According to r²SCAN, a Zn atom (neighbours O at 1.90, 2.03 and 2.09 Å; H at 1.60 Å; nearest metal Zn at 2.60 Å; 1.6 Å from the defect) at an O vacancy holding one H (charge -1; as H on metal; the missing O was bonded to 1 In, 1 Ga and 2 Zn; nearest metals Zn at 1.8 Å, In at 2.0 Å, Ga at 2.2 Å, Zn at 2.3 Å and In at 3.4 Å) in a-InGaZnO4 (cooling rate 270 K/ps) (remark: such values missed their lab check; a learned potential made the glass; it may ionize in a larger cell; metals trap two of the electrons, and in HSE06 such forms are almost never as stable as charge +1; includes a lasting rearrangement of the glass; the sign means little, as η is near 1) has a quadrupole coupling C_Q of ⁶⁷Zn of -34.1 MHz and a field-gradient asymmetry η of 0.94.